Calculated properties

aqueous-phase [Ru(C2H3O3)(H2O)4]2+, octahedral, doublet, ligand bound by 1 alcohol OH and 1 carboxyl O, protonated at coordinated alcohol O; ligand, in any protonation state: glycolate
functional: B3LYP-D4/C-PCM with no outer waters
length of the O–H bond to the most positive H atom: 0.974 Å
vibrational ZPE: 420.5 kJ mol⁻¹
ruthenium coordination number (CN): 6

(0001) surface of rhenium carrying 1.0 F per nm² on the terrace, etch step *Re + *F → ReF(g) (the Re is an adatom, and takes F from the terrace), 1.05 nm² cell
functional: transition-state theory on RPBE//r²SCAN+rVV10
remark: not checked against measurements; a higher saddle may lie on the way; the products lie above the transition state
lg(k/s⁻¹) for passage over the barrier at 25 °C: 9.3
lg(k/s⁻¹) for passage over the barrier at 250 °C: 10.8
lg(k/s⁻¹) for passage over the barrier at 600 °C: 11.5

Pca2_1 HfO2 (100) slab in vacuum (6 cation layers), polar axis c, with 2 HF taken up on each face per 25 Å² cell
functional: r²SCAN+rVV10
remark: not checked against measurements
cation Bader charge averaged over cation layer 1 on both sides (layer 1 = outermost): 2.71 e
cation Bader charge averaged over cation layer 2 on both sides (layer 1 = outermost): 2.66 e
cation Bader charge averaged over cation layer 3 on both sides (layer 1 = outermost): 2.66 e

Gd-doped rutile TiO2 with 2 Gd replacing Ti and 1 O vacancy per 8 formula units, lowest arrangement found, stress-free, space group C2, the ideal rutile cell's axes a ≤ b
functional: LDA
remark: not checked against measurements; undoped rutile TiO2 comes out much too soft; includes local shifts around the defects
mean Ti polar displacement along the a axis: 0.081 Å
average polar displacement of Ti along b: 0.081 Å
mean Ti polar displacement along the c axis: 0.000 Å
formal-charge ionic polarization: 9.2 μC/cm2

gaseous SeS, name: selenium monosulfide
functional: PBE0-D3(BJ)//ωB97X-D3(BJ)
remark: not checked against measurements
IP_vert: 9.31 eV
adiabatic ionization energy: 9.25 eV
EA (vertical): 1.59 eV
anion vertical electron detachment energy (VEDE): 1.87 eV

otherwise H-covered Si(001)-2×1, band of the antisymmetric deformation of SiH3 bonded to Si (2 modes per cell) at the reacting site after the step Si2H6(g) → Si2H5* + H* (at the two atoms of one dimer (bare Si and bare Ge)), 2.4 nm² cell
functional: rev-vdW-DF2
remark: not checked against measurements; the product may have lower forms
out-of-plane IR intensity per cell: 34 km/mol

iridium adatom on the (331) face of fcc iridium, in a larger cell of 180 sites, ideal cut
functional: PBEsol
remark: not checked against measurements
formation energy with respect to the bulk: 0.86 eV

amorphous Al2O3 on an amorphous InGaZn4O7 substrate, O atom (bonded to 2 Al at 1.73 to 1.78 Å and 1 Zn at 1.91 Å; 2.9 Å from the defect's centre; 0.8 Å into the amorphous Al2O3 from the interface) at an O vacancy with added 2 H (charge +2; 0.1 Å into the amorphous Al2O3 from the interface) in a stack
functional: PBEsol ΔSCF on HSE06 geometries
remark: atoms' shifts narrowly missed their lab check; one small model of the interface; includes a wider rearrangement of the stack; atoms move off their sites
O 1s core-level shift (CLS) referenced to the same atom in the defect-free cell: 0.71 eV
initial-state contribution to the O 1s core-level shift relative to the same atom without the defect: 0.84 eV
ΔEB^final(O 1s), screening term only, vs. the same atom without the defect: -0.13 eV

low-density non-crystalline InGaZnO4 (mass density 5.53 g/cm³), O atom (neighbours Ga at 1.86 Å (which has 4 O), Zn at 1.94 Å (4 O), Zn at 2.06 Å (4 O), Zn at 2.09 Å (5 O); 2.32 Å from the defect) at an O vacancy (charge +2; the missing O was bonded to 1 In and 3 Zn; nearest metals Zn at 2.1 Å, In at 2.2 Å, Zn at 2.7 Å, Zn at 2.8 Å and Ga at 3.3 Å)
functional: r²SCAN
remark: such values missed their lab check; a learned potential made the glass
¹⁷O quadrupolar coupling constant C_Q: -3.01 MHz
asymmetry parameter η of the electric field gradient tensor: 0.68

wurtzite-type AlN with beryllium substituted on 4.17% and germanium on 4.17% of the cation sites, stress-free, one quasi-random Al44Be2Ge2N48 cell
functional: PBEsol
longitudinal acoustic velocity along c (open circuit): 10.63 km s⁻¹

product complex for the gas-phase ligand-exchange reaction MoI4 + AlH3 → MoHI3 + AlH2I, triplet
functional: ωB97M-V//ωB97X-D3(BJ)
remark: not checked against measurements
H − H(separated reactants) at 298 K: -141.2 kJ mol⁻¹

aqueous conversion of [MoO2(H2PO4)2(H2O)2] (distorted octahedral, singlet, ligand bound by 2 phosphoryl O, protonated at phosphoryl O ×4) to [MoO2(H2PO4)(H3PO4)(OH)(H2O)] (octahedral, singlet, ligand bound by 2 phosphoryl O, protonated at phosphoryl O ×5), balanced by liquid water; ligand, in any protonation state: phosphate
functional: PBE0-D3(BJ)/SMD//B3LYP-D4 with no outer waters
remark: not checked against measurements
standard Gibbs energy change at 25 °C: -12.5 kJ mol⁻¹

Zn,W-codoped polar orthorhombic ZrO2 (Pca2₁) with 3.12% Zn and 3.12% W on the cation sites, stress-free, one quasi-random Zr30ZnWO64 cell
functional: r²SCAN+rVV10
mean static k value at fixed strain: 26.2
clamped static relative permittivity along a (long axis): 22.1
constant-strain static dielectric constant, b-axis component: 28.0
static relative permittivity εr along the polar c-axis at constant strain: 28.4

diamond-cubic Ge in Fd-3m, Mn on Ge's site, in its lowest form at each charge
functional: HSE06
lowest eigenvalue of the elastic dipole tensor in charge state -1, with the Fermi level at the VBM (positive for lattice expansion): -2.2 eV
elastic dipole tensor, middle principal component, q = -1, EF at VBM, positive if the defect expands the lattice: 5.6 eV
maximum eigenvalue of the elastic dipole tensor Pij for q = -1 and EF = E_VBM (positive = expansive): 5.6 eV

hexagonal titanium (Ti) in P63/mmc, Si randomly substituted for Ti, 12.0 per 100 lattice sites, atoms at rest, averaged over directions
functional: r²SCAN + Kubo-Greenwood on PBEsol geometries
remark: not checked against measurements
electrical resistivity in the T → 0 limit: 161 micro-ohm cm
concentration-normalised residual resistivity of the defects: 13 μΩ cm per % of sites

reaction Mo(N(CH3)2)4(NH)* → Mo(HN(CH3)2)(N(CH3)2)3N* on Mo/N-terminated β-Mo2N(001)
functional: rev-vdW-DF2
remark: this method missed its lab check
intrinsic activation energy of the surface step, from the adsorbed reactant: 1.50 eV